PET-OMat-S (machine-learned potential) predicts that Hf3Ru4Al (R-3m, rhombohedral) has a bulk modulus of 196 GPa.